Calculations on Sr4Ti3O10 (space group I4/mmm) (+3% shear strain between [110] and [001]) with HSE06 yield a theoretical smallest direct gap of 3.640 eV, an energy relative to the unstrained cell of 3.280 meV/atom and a shear stress of 2.796 GPa.
With HSE06, we obtain for marcasite-type FeSe2 a theoretical smallest direct gap of 2.207 eV.
With HSE06, we obtain for Ag2CdSiS2Se2 (space group C2, monoclinic) a theoretical smallest direct gap of 1.901 eV and a median energy of the optical transitions of 6.526 eV.
With SCAN, we obtain for ordered Ga0.75Al0.25P0.25As0.75 (space group Pmm2, orthorhombic) (+3% uniaxial strain along [100], other dimensions held) a theoretical smallest direct gap of 1.113 eV.
With B3PW91, we obtain for Li2BaSiO4 (space group I-42m) (+2% biaxial strain in the (100) plane, other dimensions held) a theoretical smallest direct gap of 6.620 eV and a median energy of the optical transitions of 12.79 eV.
Calculations on Rb2MgIBr3 (space group Immm, orthorhombic) (at 6 GPa) with GW (G₀W₀@HSE06) yield a theoretical smallest direct gap of 6.840 eV.
With TM, we obtain for ordered LiHf0.5Zr1.5N3 (space group Cm, monoclinic) (at 4 GPa) a theoretical smallest direct gap of 1.930 eV.
With HSE06+D3(BJ), we obtain for C4H20Cl6Ir2O6 (space group P-1) (-1.6% biaxial strain in the (001) plane) a theoretical smallest direct gap of 3.783 eV.
With DD-RSH-CAM, we obtain for 2H-SrNiO3 (+0.8% biaxial strain in the (11-20) plane) a theoretical smallest direct gap of 4.328 eV.
With DD-PBE0, we obtain for C6H14N2 (space group P21/c, monoclinic) (+2.25% biaxial strain in the (001) plane, other dimensions held) a theoretical smallest direct gap of 7.959 eV.
Calculations on ordered Ba1.5Sr0.5GeO3 (space group P-3m1, trigonal) (-1% biaxial strain in the (10-10) plane) with r2SCAN yield a theoretical smallest direct gap of 2.682 eV.
With SCAN0, we obtain for SiSe2 (space group Ibam) (-1.5% uniaxial strain along [100]) a theoretical smallest direct gap of 4.054 eV.
Calculations on C5H10N2O5 (space group C2/c) (at 1.5 GPa) with GW (G₀W₀@PBEsol) yield a theoretical smallest direct gap of 7.805 eV.
With HISS, we obtain for 1T-Sc2CCl2 (space group P-3m1, trigonal) a theoretical smallest direct gap of 2.445 eV and a hole mass (harmonic mean over directions) of 0.961 m_e.
Calculations on the lead scandium gold selenide PbScAuSe3 (space group P21/m, monoclinic) with PBE0 yield a theoretical smallest direct gap of 1.561 eV.
With RS-DDH, we obtain for 4H-GeC (-3% uniaxial strain along [0001]) a theoretical smallest direct gap of 3.755 eV.
With HSE06+D3, we obtain for C12H12Te4 (space group C2/m, monoclinic) (at 4.5 GPa) a theoretical smallest direct gap of 0.805 eV.
Calculations on Mg2SiTe4 (space group I-42m, tetragonal) with GW (G₀W₀@PBE) yield a theoretical smallest direct gap of 3.088 eV.
With TASK, we obtain for NiGeO2 (space group P1, triclinic) (at 2 GPa) a theoretical smallest direct gap of 0.313 eV.
With DD-RSH-CAM, we obtain for orthorhombic AgCNS a theoretical smallest direct gap of 4.761 eV.
With HSE06, we obtain for Ba5As2OTe (space group P4/mmm) (on the lattice of Ba5Sb2OTe) a theoretical smallest direct gap of 1.188 eV, a shear modulus (Hill average) of 18.78 GPa, a Young's modulus (Hill average) of 45.75 GPa, an elastic constant C11 of 61.66 GPa, an elastic constant C12 of 11.08 GPa and an elastic constant C13 of 13.79 GPa.
Calculations on Ga2P2SnO8 (space group P-3) with r2SCAN yield a theoretical smallest direct gap of 3.915 eV.
With HSE06+D3(BJ), we obtain for C5H4P2O3Te2 (space group P-1, triclinic) a theoretical smallest direct gap of 1.852 eV and a hole mass (harmonic mean over directions) of 1.313 m_e.
With B3LYP, we obtain for SrPb2SnTe3S (space group Pm, monoclinic) (+1% uniaxial strain along [100]) a theoretical smallest direct gap of 1.779 eV.
Calculations on Pb3SeTe2 (space group I4/mmm, tetragonal) with r2SCAN yield a theoretical smallest direct gap of 0.733 eV.
With LDA, we obtain for La2GeI2 (space group R-3m, rhombohedral) a theoretical smallest direct gap of 0.301 eV.
With evGW0@r2SCAN, we obtain for ZnHgSSe (space group P3m1) (-4.5% biaxial strain in the (10-10) plane) a theoretical smallest direct gap of 1.149 eV.
With r2SCAN+rVV10, we obtain for 4H-SnS2 (space group P63mc) (at 4 GPa) a theoretical smallest direct gap of 1.697 eV. In experiments on SnS2 (CdI2 type, P-3m1) at ambient pressure, the smallest direct gap is 2.88 eV (single crystal, forbidden direct transitions, optical absorption).
With HSE06, we obtain for the calcium titanium bromide CaTiBr6 (space group R-3, rhombohedral) a theoretical smallest direct gap of 2.407 eV and a median energy of the optical transitions of 6.412 eV.
Calculations on Cu2In4AsPSe4 (space group C222, orthorhombic) with HSE12s yield a theoretical smallest direct gap of 0.826 eV.
Calculations on ordered Sc0.5Ga2.5BN4 (space group P3m1, trigonal) with r2SCANh yield a theoretical smallest direct gap of 3.380 eV.
Calculations on Mg2Pb3Se3S2 (space group Imm2) (+0.75% uniaxial strain along [100]) with OFR2 yield a theoretical smallest direct gap of 1.101 eV.